DFT results

DFT (r2SCAN) gives a vacancy–selenium defect pair (V(As)–Se(As)) in GaAs (total magnetic moment 1 μB for q = +1 and 0 μB for q = 0) (remark: one charge is never the lowest (negative U)) a configuration coordinate displacement ΔQ for the +1/0 transition of 10.53 amu^½ Å and a peak atomic displacement for the +1/0 charge-state pair of 0.85 angstrom.

DD-r2SCAN predicts that Tc on Si's site in β-Si3N4 (P63/m) (net spin 2 μB at charge -3 and 3 μB at charge -4, in a metastable form at charge -3) (remark: one charge is never the lowest (negative U); an unsure charge correction) has a configuration coordinate displacement ΔQ for the -3/-4 transition of 4.76 amu^½ Å and a peak atomic displacement for the -3/-4 charge-state pair of 0.78 angstrom.

hybrid DFT (HSE06) gives interstitial C near the interface of amorphous Al2O3 on amorphous InGa3Zn2O8 (0.8 Å into the amorphous InGa3Zn2O8 from interface 2, bonded to 1 Ga + 2 O at charge +2, bonded to 1 Ga + 1 In + 1 O at charge 0) (remark: one site in one model; one charge is only metastable; the glass itself may hold the carrier; includes a wider rearrangement of the stack; this method missed its lab check; includes rebonding) a configuration coordinate displacement ΔQ for the +2/0 transition of 23.2 amu^½ Å.

DD-r2SCAN gives a vacancy–copper defect pair (V(O)–Cu(Zn)) in ZnO (total magnetic moment 1 μB for q = 0 and 0 μB for q = -1) (remark: one charge is never the lowest (negative U)) a configuration coordinate displacement ΔQ for the 0/-1 transition of 4.77 amu^½ Å and a peak atomic displacement for the 0/-1 charge-state pair of 0.53 angstrom.